Simulation summary

* La3Th2Sn3C (#193): r2SCAN+rVV10 volume 29.0 Å³/atom